DFT results

1. Hg2Cd4S3Se3 in P3m1, on the lattice of Hg2Zn4S3Se3: TASK m_e* 0.14 m_0
2. CaMgPF in P4/nmm: LDA (VWN) m_e* 0.41 m_0
3. C4H8N2O2Se in P-1, triclinic, -3% uniaxial strain along [010]: HSE06+D3 (remark: doubtful: the differences between the cells may be largely numerical noise or rounding) m_e* 3.10 m_0
4. ordered Ba0.5Sr0.5Tl2Se2 in P2/m, monoclinic, on the lattice of BaSrTl4S4: DFT-HSE06 m_e* 0.39 m_0
5. K2MnS2 in Ibam, orthorhombic: DFT-PBEsol m_e* 3.90 m_0
6. C16H12O2 in P21/c: DFT (LDA) (remark: doubtful) m_e* 5.30 m_0
7. ScO2 in C2/m, monoclinic, +2.4% biaxial strain in the (001) plane, other dimensions held: BLYP m_e* 1.59 m_0
8. C10H8I2N2Pt in C2/c, monoclinic, at 2 GPa: DFT-r2SCAN (remark: doubtful) m_e* 2.49 m_0